rev-vdW-DF2 predicts that a substitutional bismuth impurity at the tellurium site (BiTe) (next to 3 Ti) in a sheet of PtTiSe2Te2 (1 in every 8 substituted) has a density of states within about 0.4 eV of the Fermi level of 0.407 states/eV per atom. LDA predicts that neutral hydrogen at an interstitial site (H(i)) in CsCl-type AlNi (32-atom supercell) has a density of states within about 0.4 eV of the Fermi level of 0.388 states/eV per atom. vdW-DF-cx predicts that Bi substituting for Ta (6-fold site) in W2Ta2S3Te3Se2 in P3m1 (12.5% Bi) (remark: doubtful: the cells may differ in a second way, such as a distortion that only some of them made, so their differences needn't come from the stated change) has a density of states within about 0.4 eV of the Fermi level of 0.422 states/eV per atom. PBE+SOC gives Sb substituting for Si (next to 4 Ni, 1 Pd, 1 Pt and 4 Si) in PtPd2NiSi4 in P4mm (under -2.4% of biaxial strain in the (001) plane, 25% Sb) a density of states within about 0.4 eV of the Fermi level of 0.394 states/eV per atom. PBE gives a neutral Ti vacancy (site 2 of 3) in Ti3Mo3Al2C4 in P3m1 (48-atom cell) a density of states within about 0.4 eV of the Fermi level of 0.407 states/eV per atom. r2SCAN gives a substitutional carbon impurity at the nitrogen site (CN) in calcium nitride CaN2 in I4/mmm, No. 139 (1 in every 16 substituted) a density of states within about 0.4 eV of the Fermi level of 0.435 states/eV per atom. PBEsol gives the tantalum niobium nitride TaNbN in Cm, No. 8 a density of states within about 0.4 eV of the Fermi level of 0.387 states/eV per atom. PBE predicts that Cd substituting for Al in Fe3Al in Fm-3m (1 in 8) has a density of states within about 0.4 eV of the Fermi level of 0.955 states/eV per atom, a spin polarisation near the Fermi level of -40.36 %, a net spin moment of the cell of 49.11 μB and a largest spin moment on one atom of 2.409 μB.